## H interstitial in amorphous SnO2, independent structural model 1 with 156 atoms
r²SCAN + transition-state theory results
remark: a learned potential made the glass; the activation energy is too high, to judge by measurements on In-Ga-Zn oxides
log10(D [cm²/s]) (q = +1, T = 100 °C): -17.7
log10(D [cm²/s]) (q = +1, T = 200 °C): -14.3
log10(D [cm²/s]) (q = +1, T = 300 °C): -12.1
log10(D [cm²/s]) (q = +1, T = 400 °C): -10.6

## gas-phase dissociation BH(iPr)2⁺ → BH(iPr)⁺ (rearranged) + iPr
ωB97M-V//ωB97X-D3(BJ) results
remark: not checked against measurements
fragmentation energy at 0 K: 1.62 eV

## Cu (Fm-3m), ordered alloy formed by replacing 1 out of every 16 Cu atoms with Sc, neutral Im-3m Cu15Sc cell, [110] uniaxial tensile loading, all other stresses relaxed to zero
PBEsol results
remark: not checked against measurements; earlier instabilities weren't tested
theoretical tensile strength, taken at the first true-stress peak: 4.29 GPa
engineering strain at the peak of the tensile stress–strain curve: 6.2 %
relative change in ideal tensile strength (ITS) compared with the undoped material: -24.4 %

## CoSi (P2_13), freestanding 0.66-nm-thick (100)-oriented thin film, 12 atomic planes, top and bottom both Co/Si-terminated, each 0.87 Å from the next Co/Si layer inward as cut, ordered overlayer of 5.2 Cl adatoms per nm² on the upper surface
PBEsol on rescaled r²SCAN geometries results
remark: not checked against measurements
adsorption energy per Cl atom relative to ½ Cl2 (negative = bound, no ZPE): -1.85 eV